Calculated properties

compound  space group  theory  lowest optical-branch frequency at the BZ center (negative for an imaginary mode) [cm-1]
ordered Co$_2$In$_{0.5}$Al$_{0.5}$  #187  PET-OMat-S (machine-learned potential)  -133.0
HgMgSeTe  #25  SevenNet-l3i5 (machine-learned potential)  31.15